{"formula": "Ba₃LaO₄", "sg": "P1̄", "xc": "DFT (PBEsol)", "density of states within about 0.4 eV of the Fermi level [states/eV per atom]": 0.231}
{"formula": "Zr₃PdHg₄", "sg": "I4/mmm", "xc": "hybrid DFT (HSE06)", "density of states within about 0.4 eV of the Fermi level [states/eV per atom]": 0.633}
{"formula": "La₂Pt₈P", "sg": "Cm", "case": "neutral lanthanum vacancy, 33-site supercell", "xc": "DFT (r2SCAN)", "density of states within about 0.4 eV of the Fermi level [states/eV per atom]": 0.437}
{"formula": "Heusler FeCo₂Ga", "case": "zinc-on-cobalt substitution, Zn doping level: 6.25%", "xc": "DFT (r2SCAN)", "density of states within about 0.4 eV of the Fermi level [states/eV per atom]": 0.331, "spin polarisation near the Fermi level [%]": -0.56, "net spin moment of the cell [μB]": 42.31, "largest spin moment on one atom [μB]": 2.950}
{"formula": "TiPdTe₄", "sg": "P3̄m1", "case": "lead-on-titanium substitution, 1/4 substitution", "xc": "hybrid DFT (HSE06)", "density of states within about 0.4 eV of the Fermi level [states/eV per atom]": 0.301}
{"formula": "Y₅Sb₃", "sg": "P6₃/mcm", "case": "arsenic-on-antimony substitution, 1/12 substitution", "xc": "OFR2", "density of states within about 0.4 eV of the Fermi level [states/eV per atom]": 0.764}
{"formula": "Rh₃NiAl₆", "sg": "P3m1", "case": "neutral rhodium vacancy (site 2 of 3), 30-site supercell", "xc": "DFT (r2SCAN)", "density of states within about 0.4 eV of the Fermi level [states/eV per atom]": 0.429}
{"formula": "Co₃Ni", "sg": "P6̄m2", "xc": "DFT-LDA", "density of states within about 0.4 eV of the Fermi level [states/eV per atom]": 1.180, "spin polarisation near the Fermi level [%]": -41.35, "largest spin moment on one atom [μB]": 1.511}
{"formula": "MgTiRh₄Zn₂", "sg": "P4/mmm", "xc": "DFT (r2SCAN)", "density of states within about 0.4 eV of the Fermi level [states/eV per atom]": 0.390}
{"formula": "IrSn", "sg": "P3̄m1", "case": "lead-on-iridium substitution, 1/18 substitution", "xc": "hybrid DFT (HSE06)", "density of states within about 0.4 eV of the Fermi level [states/eV per atom]": 0.322}
{"formula": "PdCu₄Sb", "sg": "F4̄3m", "case": "neutral antimony on the palladium site, 24-site supercell", "xc": "DFT (PBEsol)", "density of states within about 0.4 eV of the Fermi level [states/eV per atom]": 0.316}
{"formula": "Mg4Pd2Sn5", "sg": "P2/m", "case": "neutral Mg interstitial, 33-atom cell", "xc": "hybrid DFT (HSE06)", "density of states within about 0.4 eV of the Fermi level [states/eV per atom]": 0.329}